Computed values

* CsCl-type BeRh (210): r2SCAN vacuum work function 4.56 eV
* Ag3CuNiBa5 (010) (space group Cmc21), spin-unpolarized: r2SCAN vacuum work function 2.17 eV
* B19 CdAu (001) (space group Pmma): r2SCAN vacuum work function 4.45 eV
* Sc2OsTl (space group Fm-3m), (111) surface: r2SCAN+rVV10 vacuum work function 3.81 eV
* AuLaSb2 (100) (space group P4/nmm): r2SCAN+rVV10 vacuum work function 3.84 eV
* YH3 (space group P63/mmc), (0001) surface: r2SCAN+rVV10 vacuum work function 4.35 eV
* AlZrPt2 (100) (space group Fm-3m): r2SCAN vacuum work function 4.50 eV
* cobalt monoboride (CoB) (space group Cmcm), (010) surface, spin-unpolarized: r2SCAN vacuum work function 5.12 eV
* CeNi2Si2 (space group I4/mmm), (103) surface: r2SCAN vacuum work function 3.77 eV
* Ru2BaB2 (110) (space group Fddd): r2SCAN vacuum work function 3.43 eV
* Pt3Pb2 (space group P-3m1), (0001) surface: r2SCAN+rVV10 vacuum work function 4.01 eV
* NaNi2P2 (space group I4/mmm), (101) surface, no spin: PBE vacuum work function 2.93 eV
* LiCs4SiO4 (100) (space group P-4): PBE vacuum work function 1.73 eV
* Bi4ThBa (151) (space group Cmcm): r2SCAN+rVV10 vacuum work function 3.72 eV
* Cu2ThSi2 (112) (space group I4/mmm): r2SCAN+rVV10 vacuum work function 4.40 eV
* rock-salt yttrium monoxide (100): PBE vacuum work function 3.05 eV
* Sn2Th3 (100) (space group P4/mbm): PBE vacuum work function 3.43 eV
* LiBaRh4 (space group P-6m2), (11-20) surface: r2SCAN vacuum work function 2.77 eV
* Cu (space group Fm-3m), (331) surface: r2SCAN vacuum work function 4.45 eV; vs lab value: Cu (fcc, Fm-3m): work function = 4.65 eV (polycrystal, photoelectric)
* simple hexagonal tin (0001): PBE vacuum work function 4.10 eV; vs lab value: Sn (β, I41/amd): work function = 4.5 eV (outgassed surface, photoelectric threshold)
* Sn2Au10Ba5Cs2 (0001) (space group R-3m): PBE vacuum work function 1.64 eV
* Ag2ScY (110) (space group Fm-3m): PBE vacuum work function 3.39 eV
* B2 GaRu (211): r2SCAN vacuum work function 4.61 eV
* Hg4CuTe5 (010) (space group Imm2): PBE vacuum work function 5.06 eV
* AlIr2Si (001) (space group I4/mmm): r2SCAN vacuum work function 4.14 eV
* PtHg2 (space group P4/mmm), (100) surface: PBE vacuum work function 4.34 eV
* PtRhGe (101) (space group Pnma): r2SCAN vacuum work function 5.09 eV
* B2 RuTa (110) (space group Pm-3m): PBE vacuum work function 4.47 eV
* Ca4LaO5 (space group I4/m), (310) surface: r2SCAN vacuum work function 2.92 eV
* Al2LaSi2 (01-12) (space group P-3m1): r2SCAN vacuum work function 4.09 eV
* Ce2BCN (space group Cmcm), (010) surface: r2SCAN+rVV10 vacuum work function 1.83 eV
* Ta2Sb (001) (space group P4/nmm): r2SCAN vacuum work function 4.53 eV